Relaxed structures from a DFT study of C on Al's site next to a vacancy of Al in Al2O3 (R-3c)

They can include metastable forms and reference structures, such as a clean host or a free molecule. Learned potentials proposed many of the starting structures, and made any amorphous part.

A periodic cell (Al74CO114, charge -1, net moment 1 μB), relaxed in DD-r2SCAN (32.2% exact exchange):
189
Lattice="4.7188 10.8976 -4.2966 7.0782 -9.5354 -4.2966 -11.797 -1.3622 -4.2966" pbc="T T T"
O 1.628 0.123 -11.856
O -0.732 -1.487 -11.812
O -0.915 1.364 -11.693
Al 0.018 -0.053 -10.969
Al 0 2.723 -10.672
Al -0.004 -2.739 -10.506
Al 2.403 1.365 -10.451
Al -2.377 1.317 -10.447
O 0.717 1.247 -9.766
O -1.64 2.839 -9.768
O 0.918 4.083 -9.767
O -1.663 -5.384 -9.679
O -3.833 -4.14 -9.655
O 0.91 -4.097 -9.677
O -1.649 -2.863 -9.668
O 3.073 -2.833 -9.664
O -3.992 -1.271 -9.66
O 0.725 -1.266 -9.689
O 5.442 -1.241 -9.662
O 3.281 -0.007 -9.663
O -4.004 1.246 -9.663
O 5.455 1.261 -9.66
O -3.814 4.091 -9.689
O -1.453 -0.024 -9.638
O 3.105 2.836 -9.641
O -1.654 5.356 -9.639
Al -0.013 -5.457 -8.845
Al -2.346 -1.374 -8.806
Al 2.333 -1.355 -8.824
Al 7.074 -1.344 -8.823
Al -4.701 2.741 -8.83
Al 4.719 2.736 -8.809
Al -2.379 6.806 -8.811
Al -4.758 -5.484 -8.728
Al -2.372 -4.102 -8.368
Al 2.356 -4.083 -8.372
Al 9.437 -0.018 -8.351
Al -2.231 4.031 -8.351
Al -4.725 8.195 -8.372
Al -4.721 -0.01 -8.347
Al 4.718 0.002 -8.348
Al -0.023 0.14 -8.343
Al 2.253 3.993 -8.349
O -3.279 -5.463 -7.561
O 8.725 3.981 -7.568
O -0.903 -9.523 -7.497
O -0.701 -6.7 -7.518
O 1.465 -5.446 -7.52
O -5.461 -4.197 -7.5
O -0.721 -4.205 -7.538
O 4.03 -4.193 -7.516
O -3.093 -2.635 -7.518
O 1.64 -2.622 -7.519
O 6.364 -2.617 -7.513
O -5.642 -1.369 -7.515
O -0.917 -1.369 -7.529
O 3.806 -1.365 -7.518
O 8.524 -1.374 -7.506
O -3.109 -0.132 -7.508
O 1.639 -0.106 -7.54
O 6.358 -0.121 -7.512
O -5.435 1.47 -7.518
O 4.024 1.458 -7.51
O 8.716 1.455 -7.496
O -3.266 2.717 -7.535
O 6.185 2.72 -7.518
O -5.433 3.982 -7.528
O 4.002 3.972 -7.531
O -7.8 5.556 -7.521
O -3.083 5.562 -7.522
O 1.627 5.553 -7.544
O -5.635 6.819 -7.536
O -0.919 6.839 -7.51
O -3.094 8.078 -7.515
O -3.086 -8.282 -7.396
O -5.443 -6.705 -7.397
O -0.781 1.403 -7.41
O 1.534 2.714 -7.41
O -0.762 4.05 -7.413
Al -7.134 -6.802 -6.673
Al -2.322 -6.771 -6.675
Al 2.371 -6.812 -6.684
Al -4.73 -2.713 -6.674
Al -0.01 -2.714 -6.698
Al 4.725 -2.702 -6.679
Al 9.443 -2.748 -6.676
Al -2.362 1.343 -6.655
Al 7.071 1.346 -6.67
Al -7.068 1.358 -6.692
Al 2.37 1.366 -6.651
Al 4.712 5.43 -6.7
Al -4.711 5.455 -6.711
Al -0.01 5.45 -6.693
Al -2.346 9.538 -6.675
Al 0.004 2.717 -6.406
Al -9.417 2.663 -6.32
Al 2.376 -9.523 -6.199
Al -4.747 -5.415 -6.153
Al 0.014 -5.444 -6.209
Al 4.687 -5.431 -6.232
Al -7.102 -1.352 -6.195
Al -2.362 -1.374 -6.207
Al 2.346 -1.352 -6.206
Al 7.089 -1.386 -6.19
Al -4.716 2.72 -6.222
Al 4.729 2.724 -6.209
Al -2.366 6.821 -6.21
Al 2.368 6.8 -6.221
Al 7.064 6.823 -6.203
O 3.139 -8.054 -5.365
O 0.939 -6.812 -5.373
O 5.797 -6.81 -5.389
C 7.077 -6.809 -5.391
O 7.703 -5.699 -5.382
O -1.629 -5.556 -5.396
O 3.105 -5.555 -5.368
O -8.734 -3.953 -5.371
O -4 -3.969 -5.368
O 0.73 -3.976 -5.379
O -6.183 -2.72 -5.364
O -1.45 -2.747 -5.382
O 3.279 -2.731 -5.375
O -4.009 -1.48 -5.368
O 0.711 -1.467 -5.371
O 5.441 -1.488 -5.359
O -8.747 -1.423 -5.357
O -6.358 0.115 -5.359
O -1.687 0.068 -5.359
O 3.086 0.091 -5.364
O -3.817 1.374 -5.357
O 0.932 1.362 -5.37
O 5.644 1.352 -5.367
O -6.35 2.61 -5.367
O 3.148 2.592 -5.359
O -4.003 4.2 -5.378
O 0.714 4.23 -5.359
O 5.461 4.204 -5.382
O 3.271 5.437 -5.374
O 0.735 6.736 -5.378
O 5.433 6.711 -5.379
O 3.074 8.281 -5.366
O 0.92 9.543 -5.358
O 5.45 -4.025 -5.344
O -8.55 1.37 -5.334
O -1.639 2.612 -5.349
O -1.455 5.504 -5.348
Al -0.033 0.05 -4.568
Al 2.351 4.03 -4.572
Al -2.361 4.083 -4.637
Al -2.354 -4.114 -4.536
Al 2.353 -4.082 -4.528
Al -4.707 0.003 -4.528
Al 4.703 0.01 -4.523
Al 4.717 8.189 -4.546
Al 4.765 -8.201 -4.432
Al -9.447 0.056 -4.435
Al 2.367 -6.82 -4.066
Al -4.724 -2.719 -4.054
Al -0.009 -2.724 -4.07
Al -7.063 1.365 -4.059
Al 0.076 5.505 -4.128
Al 4.723 5.451 -4.072
Al 4.701 -2.709 -4.047
Al -2.322 1.363 -4.037
Al 2.318 1.396 -4.035
O -0.772 1.131 -3.254
O 1.761 2.876 -3.26
O -0.993 4.259 -3.253
O 1.639 -5.337 -3.236
O -0.914 -4.099 -3.229
O 3.795 -4.072 -3.222
O -3.087 -2.842 -3.223
O 1.63 -2.83 -3.225
O -0.74 -1.313 -3.211
O -5.443 -1.246 -3.217
O 3.979 -1.249 -3.209
O -3.29 -0.007 -3.21
O 1.436 0.015 -3.196
O 4.004 1.244 -3.21
O -5.433 1.259 -3.212
O -3.051 2.85 -3.187
O 3.869 4.108 -3.213
O 1.634 5.344 -3.205
Al -2.368 -1.373 -2.394
Al 2.33 -1.341 -2.384
Al -0.067 0.022 -2.022
O 0.885 -1.316 -1.084
O 0.634 1.628 -1.065
O -1.62 -0.093 -1.034

A periodic cell (Al74CO114, charge -2), relaxed in DD-r2SCAN (32.2% exact exchange):
189
Lattice="4.7188 10.8976 -4.2966 7.0782 -9.5354 -4.2966 -11.797 -1.3622 -4.2966" pbc="T T T"
O -0.727 -1.471 -11.818
O 1.624 0.114 -11.8
O -0.919 1.37 -11.792
Al -0.026 0.017 -10.979
Al -2.425 1.381 -10.618
Al -0.012 -2.712 -10.508
Al 2.338 1.374 -10.493
O -1.614 -5.331 -9.679
O -3.804 -4.102 -9.668
O 0.904 -4.081 -9.692
O -1.643 -2.825 -9.677
O -4.006 -1.26 -9.66
O 0.705 -1.228 -9.669
O 5.44 -1.245 -9.664
O -1.473 0.044 -9.677
O 3.255 0.006 -9.661
O 5.429 1.243 -9.663
O 0.691 1.302 -9.655
O 3.082 2.839 -9.653
O -1.718 2.986 -9.67
O -3.635 4.08 -9.67
C -2.36 4.086 -9.696
O -1.728 5.193 -9.67
O 3.066 -2.816 -9.64
O -3.979 1.265 -9.627
O 0.893 4.095 -9.627
Al -4.743 -5.503 -8.866
Al 0.021 -5.43 -8.825
Al 2.343 -1.367 -8.808
Al 7.083 -1.391 -8.825
Al -2.362 -1.349 -8.843
Al 4.735 2.73 -8.82
Al -4.665 2.705 -8.737
Al -0.012 2.781 -8.737
Al -2.404 6.773 -8.737
Al -2.354 -4.086 -8.367
Al -4.726 -0.019 -8.353
Al -0.007 0.02 -8.373
Al 9.434 -0.006 -8.367
Al 2.378 4.09 -8.353
Al -4.733 8.188 -8.353
Al -4.757 -8.143 -8.334
Al 2.494 -4.138 -8.344
Al 4.713 0.003 -8.347
O -5.291 -6.672 -7.554
O -0.732 1.484 -7.562
O 8.663 3.83 -7.554
O -5.427 3.978 -7.562
O -0.921 6.797 -7.562
O -0.919 -9.539 -7.513
O -3.067 -8.292 -7.507
O -0.713 -6.701 -7.518
O 1.454 -5.454 -7.541
O -3.201 -5.424 -7.504
O -5.447 -4.205 -7.495
O -0.711 -4.188 -7.526
O -3.083 -2.618 -7.521
O 1.634 -2.607 -7.531
O 6.346 -2.62 -7.541
O -5.631 -1.375 -7.503
O -0.919 -1.356 -7.538
O 8.524 -1.378 -7.526
O 3.799 -1.331 -7.511
O -3.093 -0.126 -7.517
O 1.623 -0.091 -7.518
O 6.35 -0.12 -7.518
O 8.7 1.396 -7.504
O -5.438 1.456 -7.496
O 3.994 1.478 -7.513
O 1.456 2.736 -7.496
O 6.148 2.714 -7.507
O 4.004 3.984 -7.503
O -7.795 5.559 -7.538
O 1.654 5.557 -7.517
O -5.642 6.827 -7.517
O -3.099 8.066 -7.496
O 3.964 -4.115 -7.415
O -3.272 2.726 -7.395
O -0.726 3.977 -7.395
O -3.083 5.556 -7.395
Al -2.344 -6.81 -6.691
Al 2.361 -6.824 -6.651
Al -4.722 -2.755 -6.683
Al 0.016 -2.72 -6.7
Al 4.706 -2.72 -6.651
Al 9.432 -2.742 -6.7
Al -7.085 1.348 -6.673
Al -2.343 1.309 -6.673
Al 7.07 1.347 -6.691
Al 2.374 1.364 -6.673
Al -4.774 5.46 -6.673
Al 0.037 5.49 -6.673
Al 4.746 5.461 -6.683
Al -2.37 9.547 -6.673
Al 4.718 -5.449 -6.396
Al -2.36 4.086 -6.377
Al -4.704 -5.514 -6.321
Al 2.356 -9.547 -6.208
Al 0.019 -5.442 -6.208
Al -7.079 -1.387 -6.196
Al -2.365 -1.379 -6.211
Al 2.35 -1.354 -6.208
Al 7.074 -1.383 -6.208
Al -9.427 2.727 -6.208
Al -4.738 2.682 -6.156
Al 0.045 2.73 -6.156
Al 4.739 2.736 -6.196
Al -2.388 6.847 -6.156
Al 2.375 6.814 -6.211
O -1.642 2.61 -5.471
O -3.998 4.202 -5.471
O -1.441 5.446 -5.471
O 3.032 -8.112 -5.362
O 0.897 -6.808 -5.363
O 5.652 -6.816 -5.37
O -1.626 -5.563 -5.364
O 3.067 -5.575 -5.37
O 7.867 -5.577 -5.362
O -4.022 -4.022 -5.38
O 0.734 -3.968 -5.371
O 5.435 -3.957 -5.37
O -6.193 -2.776 -5.358
O -1.452 -2.735 -5.381
O 3.255 -2.658 -5.362
O -8.72 -1.475 -5.357
O -4.009 -1.5 -5.372
O 0.703 -1.456 -5.382
O 5.451 -1.461 -5.363
O -6.353 0.092 -5.364
O -1.638 0.1 -5.395
O 3.08 0.124 -5.366
O -8.511 1.356 -5.366
O 0.92 1.359 -5.367
O 5.636 1.359 -5.357
O -6.362 2.609 -5.367
O 3.095 2.626 -5.364
O 5.499 4.198 -5.358
O 3.302 5.451 -5.372
O 0.731 6.705 -5.395
O 5.493 6.701 -5.38
O 3.093 8.283 -5.381
O 0.908 9.51 -5.382
O -8.713 -3.998 -5.33
O -3.815 1.339 -5.344
O 0.746 4.2 -5.344
Al 4.683 -8.126 -4.569
Al 2.417 -4.081 -4.569
Al -2.371 -4.095 -4.546
Al -9.452 0.011 -4.524
Al -4.708 -0.012 -4.511
Al -0.028 0.009 -4.528
Al 4.715 -0.018 -4.524
Al 2.362 4.102 -4.511
Al 4.731 8.168 -4.546
Al -4.734 -2.74 -4.076
Al -0.004 -2.72 -4.07
Al -7.079 1.356 -4.05
Al 2.364 1.364 -4.05
Al 4.739 5.444 -4.076
Al 2.403 -6.794 -4.037
Al 4.71 -2.772 -4.037
Al -2.384 1.504 -4.047
Al -0.112 5.357 -4.047
O 3.703 -3.97 -3.257
O 1.644 -5.339 -3.199
O -0.911 -4.085 -3.225
O -3.086 -2.842 -3.241
O 1.577 -2.785 -3.207
O -5.453 -1.273 -3.222
O -0.738 -1.246 -3.229
O 3.994 -1.234 -3.21
O -3.279 -0.006 -3.234
O 1.439 0.008 -3.221
O -5.468 1.231 -3.214
O 4 1.249 -3.217
O -0.724 1.262 -3.244
O 1.666 2.823 -3.214
O 3.827 4.087 -3.222
O 1.643 5.336 -3.234
O -3.138 2.766 -3.118
O -0.828 4.072 -3.118
Al -2.373 -1.35 -2.403
Al 2.35 -1.349 -2.394
Al 0.009 2.732 -2.354
Al 2.407 -4.041 -2.024
Al -0.017 0.013 -1.911
O 0.911 -1.351 -1.067
O -1.651 -0.105 -1.075
O 0.727 1.457 -1.067

A periodic cell (Al74CO114, net moment 2 μB), relaxed in HSEsol:
189
Lattice="4.73 10.9236 -4.3021 7.0951 -9.5581 -4.3021 -11.8251 -1.3654 -4.3021" pbc="T T T"
O 1.634 0.123 -11.868
O -0.733 -1.491 -11.827
O -0.917 1.371 -11.711
Al 0.017 -0.048 -11.014
Al 0 2.73 -10.687
Al -0.006 -2.753 -10.525
Al -2.389 1.321 -10.467
Al 2.409 1.365 -10.459
O 0.708 1.24 -9.761
O -1.635 2.828 -9.753
O 0.917 4.088 -9.77
O -1.67 -5.394 -9.687
O -3.841 -4.147 -9.665
O 0.915 -4.108 -9.69
O -1.652 -2.868 -9.683
O 3.086 -2.848 -9.679
O -4.005 -1.269 -9.674
O 0.734 -1.27 -9.698
O 5.457 -1.243 -9.677
O 3.292 -0.012 -9.674
O -4.017 1.247 -9.674
O 5.467 1.263 -9.673
O -3.815 4.099 -9.693
O -1.451 -0.02 -9.64
O 3.104 2.84 -9.645
O -1.652 5.361 -9.644
Al -0.019 -5.469 -8.851
Al -2.365 -1.384 -8.833
Al 2.371 -1.373 -8.836
Al 7.094 -1.346 -8.838
Al -4.719 2.745 -8.848
Al 4.729 2.743 -8.82
Al -2.382 6.826 -8.828
Al -4.77 -5.495 -8.738
Al -2.379 -4.115 -8.378
Al 2.355 -4.1 -8.386
Al -4.743 -0.009 -8.362
Al 0.027 0.016 -8.423
Al 4.736 0.004 -8.358
Al 9.458 -0.018 -8.364
Al 2.25 3.996 -8.353
Al -2.245 4.056 -8.36
Al -4.733 8.214 -8.383
O -3.29 -5.478 -7.565
O -0.911 -1.378 -7.552
O 1.643 -0.116 -7.55
O 8.75 3.986 -7.568
O -0.907 -9.547 -7.503
O -0.703 -6.716 -7.522
O 1.466 -5.46 -7.528
O -5.473 -4.209 -7.504
O -0.723 -4.217 -7.546
O 4.045 -4.198 -7.523
O -3.098 -2.634 -7.532
O 1.651 -2.631 -7.53
O 6.378 -2.613 -7.52
O -5.657 -1.37 -7.524
O 3.817 -1.368 -7.526
O 8.544 -1.376 -7.518
O -3.118 -0.124 -7.521
O 6.376 -0.12 -7.523
O -5.447 1.48 -7.522
O 4.029 1.461 -7.519
O 8.741 1.46 -7.504
O -3.269 2.722 -7.546
O 6.195 2.727 -7.527
O -5.442 3.991 -7.536
O 4.002 3.977 -7.536
O -7.818 5.572 -7.531
O -3.086 5.574 -7.533
O 1.623 5.559 -7.549
O -5.65 6.839 -7.544
O -0.921 6.848 -7.525
O -3.097 8.095 -7.525
O -3.098 -8.309 -7.4
O -5.456 -6.727 -7.402
O -0.768 1.331 -7.362
O 1.505 2.711 -7.41
O -0.769 4.01 -7.402
Al -7.149 -6.818 -6.679
Al -2.329 -6.791 -6.679
Al 2.375 -6.825 -6.687
Al 9.463 -2.753 -6.686
Al -4.743 -2.719 -6.685
Al -0.002 -2.733 -6.703
Al 4.743 -2.705 -6.679
Al -7.091 1.361 -6.697
Al 2.379 1.365 -6.666
Al 7.084 1.351 -6.684
Al 4.721 5.442 -6.71
Al -4.72 5.473 -6.722
Al -0.017 5.463 -6.705
Al -2.348 9.561 -6.685
Al -2.469 1.362 -6.635
Al -9.445 2.672 -6.315
Al 0.044 2.778 -6.3
Al 2.381 -9.543 -6.203
Al 0.01 -5.462 -6.211
Al -4.753 -5.428 -6.159
Al 4.71 -5.441 -6.236
Al -7.118 -1.355 -6.2
Al -2.367 -1.392 -6.236
Al 2.357 -1.362 -6.209
Al 7.105 -1.387 -6.198
Al -4.757 2.743 -6.223
Al 4.736 2.732 -6.214
Al -2.367 6.84 -6.221
Al 2.37 6.815 -6.225
Al 7.082 6.838 -6.209
O -1.635 0.103 -5.454
O 3.149 -8.073 -5.373
O 0.943 -6.829 -5.377
O 5.809 -6.827 -5.397
C 7.094 -6.825 -5.398
O 7.721 -5.711 -5.386
O -1.636 -5.573 -5.397
O 3.116 -5.571 -5.372
O -8.754 -3.962 -5.377
O -4.006 -3.973 -5.376
O 0.731 -3.986 -5.384
O -6.19 -2.723 -5.37
O -1.45 -2.748 -5.393
O 3.29 -2.739 -5.38
O -4.005 -1.475 -5.378
O 0.717 -1.475 -5.381
O 5.453 -1.489 -5.363
O -8.77 -1.428 -5.365
O -6.374 0.119 -5.364
O 3.084 0.096 -5.369
O -3.833 1.385 -5.356
O 0.917 1.367 -5.383
O 5.655 1.357 -5.373
O -6.375 2.617 -5.369
O -1.644 2.61 -5.362
O 3.144 2.598 -5.364
O -4.012 4.209 -5.384
O 5.469 4.215 -5.387
O -1.454 5.513 -5.366
O 3.279 5.453 -5.378
O 0.732 6.745 -5.383
O 5.447 6.725 -5.384
O 3.082 8.305 -5.378
O 0.927 9.569 -5.371
O 5.463 -4.028 -5.344
O -8.57 1.374 -5.338
O 0.718 4.243 -5.347
Al -0.01 0.033 -4.555
Al -2.364 4.099 -4.64
Al 2.373 4.051 -4.558
Al 4.729 8.208 -4.558
Al -2.359 -4.125 -4.542
Al 2.362 -4.094 -4.533
Al -4.725 -0.001 -4.53
Al 4.713 0.008 -4.531
Al 4.776 -8.219 -4.443
Al -9.467 0.055 -4.442
Al 2.373 -6.836 -4.066
Al -4.73 -2.728 -4.059
Al -0.007 -2.738 -4.074
Al -7.081 1.368 -4.057
Al 0.064 5.521 -4.112
Al 4.736 5.468 -4.077
Al 4.713 -2.717 -4.045
Al -2.328 1.391 -4.015
Al 2.336 1.402 -4.034
O -0.772 1.131 -3.265
O 1.761 2.882 -3.26
O -1.021 4.278 -3.264
O 1.645 -5.35 -3.236
O -0.921 -4.11 -3.234
O 3.803 -4.083 -3.221
O -3.091 -2.852 -3.228
O 1.635 -2.838 -3.229
O -0.743 -1.306 -3.235
O -5.447 -1.247 -3.222
O 3.989 -1.249 -3.213
O -3.282 -0.005 -3.235
O 1.438 0.018 -3.205
O 4.014 1.247 -3.213
O -5.441 1.259 -3.214
O -3.062 2.864 -3.192
O 3.873 4.12 -3.217
O 1.636 5.353 -3.204
Al -2.372 -1.379 -2.401
Al 2.338 -1.346 -2.389
Al -0.065 0.025 -2.014
O 0.887 -1.317 -1.088
O 0.636 1.631 -1.068
O -1.623 -0.093 -1.039

A periodic cell (Al74CO114, charge -1, net moment 1 μB), relaxed in HSEsol:
189
Lattice="4.73 10.9236 -4.3021 7.0951 -9.5581 -4.3021 -11.8251 -1.3654 -4.3021" pbc="T T T"
O 1.632 0.124 -11.87
O -0.732 -1.493 -11.827
O -0.917 1.369 -11.712
Al 0.016 -0.052 -10.984
Al 0 2.73 -10.687
Al -0.005 -2.745 -10.519
Al -2.383 1.321 -10.461
Al 2.408 1.368 -10.464
O 0.718 1.25 -9.777
O -1.643 2.847 -9.779
O 0.921 4.091 -9.777
O -1.668 -5.396 -9.691
O -3.84 -4.149 -9.666
O 0.914 -4.107 -9.69
O -1.653 -2.871 -9.68
O 3.079 -2.841 -9.677
O -4.001 -1.271 -9.672
O 0.726 -1.267 -9.699
O 5.455 -1.242 -9.675
O -1.455 -0.025 -9.653
O 3.291 -0.008 -9.675
O -4.015 1.248 -9.676
O 5.468 1.263 -9.672
O 3.112 2.844 -9.655
O -3.82 4.101 -9.699
O -1.658 5.367 -9.653
Al -0.013 -5.471 -8.857
Al -2.352 -1.377 -8.819
Al 2.34 -1.358 -8.836
Al 7.092 -1.349 -8.835
Al -4.713 2.747 -8.842
Al 4.73 2.743 -8.821
Al -2.383 6.822 -8.824
Al -4.769 -5.496 -8.74
Al -2.377 -4.111 -8.377
Al 2.359 -4.095 -8.388
Al -4.733 -0.009 -8.356
Al 4.731 0.002 -8.357
Al 9.459 -0.017 -8.361
Al -0.022 0.137 -8.354
Al -2.238 4.041 -8.361
Al 2.259 4.004 -8.358
Al -4.737 8.215 -8.381
O -3.287 -5.476 -7.569
O 8.748 3.989 -7.577
O 1.631 5.567 -7.552
O -0.906 -9.546 -7.506
O -0.701 -6.714 -7.528
O 1.468 -5.458 -7.53
O -5.473 -4.207 -7.508
O -0.721 -4.217 -7.548
O 4.042 -4.198 -7.52
O -3.099 -2.64 -7.527
O 1.647 -2.629 -7.528
O 6.379 -2.616 -7.52
O -5.658 -1.371 -7.524
O -0.919 -1.372 -7.539
O 3.814 -1.368 -7.526
O 8.544 -1.377 -7.515
O -3.115 -0.134 -7.519
O 1.644 -0.109 -7.549
O 6.375 -0.121 -7.521
O -5.448 1.475 -7.528
O 4.034 1.463 -7.519
O 8.738 1.46 -7.506
O -3.275 2.723 -7.544
O 6.197 2.727 -7.528
O -5.446 3.99 -7.537
O 4.011 3.981 -7.541
O -7.818 5.571 -7.53
O -3.089 5.576 -7.534
O -5.651 6.835 -7.546
O -0.923 6.856 -7.52
O -3.102 8.096 -7.524
O -3.094 -8.303 -7.409
O -5.453 -6.721 -7.41
O -0.781 1.406 -7.423
O 1.536 2.721 -7.42
O -0.763 4.058 -7.423
Al -7.149 -6.817 -6.683
Al -2.327 -6.789 -6.684
Al 2.379 -6.828 -6.694
Al 9.464 -2.754 -6.687
Al -4.741 -2.719 -6.683
Al -0.009 -2.721 -6.708
Al 4.74 -2.704 -6.683
Al -2.367 1.345 -6.666
Al -7.086 1.362 -6.701
Al 2.376 1.37 -6.661
Al 7.088 1.351 -6.68
Al 4.723 5.444 -6.71
Al -4.721 5.468 -6.722
Al -0.011 5.464 -6.699
Al -2.351 9.561 -6.684
Al 0.004 2.722 -6.413
Al -9.441 2.671 -6.324
Al 2.382 -9.545 -6.205
Al 0.014 -5.458 -6.215
Al -4.757 -5.428 -6.159
Al 4.709 -5.445 -6.244
Al -7.119 -1.355 -6.201
Al -2.367 -1.379 -6.214
Al 2.353 -1.355 -6.213
Al 7.107 -1.386 -6.197
Al -4.726 2.726 -6.228
Al 4.74 2.732 -6.215
Al -2.372 6.838 -6.218
Al 2.371 6.815 -6.226
Al 7.081 6.839 -6.21
O 3.147 -8.072 -5.371
O 0.944 -6.827 -5.38
O 5.81 -6.826 -5.396
C 7.094 -6.825 -5.4
O 7.722 -5.711 -5.391
O -1.633 -5.571 -5.4
O 3.116 -5.57 -5.376
O -8.756 -3.961 -5.378
O -4.009 -3.976 -5.374
O 0.732 -3.984 -5.386
O -1.451 -2.754 -5.389
O -6.196 -2.726 -5.371
O 3.289 -2.736 -5.381
O -4.019 -1.485 -5.374
O 0.713 -1.473 -5.378
O 5.455 -1.489 -5.363
O -8.769 -1.428 -5.364
O -6.374 0.117 -5.366
O -1.693 0.067 -5.364
O 3.092 0.093 -5.369
O -3.825 1.376 -5.364
O 0.934 1.365 -5.377
O 5.659 1.356 -5.374
O -6.366 2.615 -5.374
O -1.642 2.61 -5.362
O 3.154 2.597 -5.363
O -4.011 4.212 -5.384
O 0.709 4.237 -5.364
O 5.472 4.216 -5.389
O 3.279 5.45 -5.38
O -1.46 5.518 -5.358
O 0.733 6.747 -5.382
O 5.445 6.725 -5.386
O 3.079 8.301 -5.372
O 0.924 9.565 -5.364
O 5.463 -4.029 -5.347
O -8.568 1.374 -5.34
Al -0.033 0.048 -4.575
Al 2.354 4.042 -4.577
Al -2.358 4.085 -4.646
Al 4.728 8.208 -4.553
Al -2.36 -4.123 -4.541
Al 2.361 -4.092 -4.536
Al -4.718 0.003 -4.534
Al 4.714 0.011 -4.529
Al 4.777 -8.219 -4.44
Al -9.469 0.056 -4.443
Al 2.374 -6.836 -4.071
Al -4.735 -2.726 -4.057
Al -0.008 -2.732 -4.074
Al -7.079 1.368 -4.062
Al 0.062 5.51 -4.121
Al 4.734 5.464 -4.076
Al 4.713 -2.716 -4.048
Al -2.329 1.365 -4.041
Al 2.324 1.399 -4.04
O -0.774 1.134 -3.256
O 1.762 2.883 -3.262
O -1.02 4.275 -3.265
O 1.645 -5.349 -3.24
O -0.918 -4.109 -3.233
O 3.802 -4.082 -3.226
O -3.093 -2.85 -3.227
O 1.636 -2.838 -3.229
O -0.741 -1.315 -3.216
O 3.989 -1.251 -3.213
O -5.455 -1.248 -3.221
O -3.3 -0.007 -3.214
O 1.438 0.015 -3.201
O 4.012 1.246 -3.213
O -5.445 1.261 -3.215
O -3.061 2.856 -3.195
O 3.874 4.118 -3.217
O 1.635 5.353 -3.207
Al -2.373 -1.377 -2.398
Al 2.336 -1.345 -2.388
Al -0.067 0.021 -2.022
O 0.888 -1.318 -1.085
O 0.637 1.631 -1.069
O -1.625 -0.095 -1.036
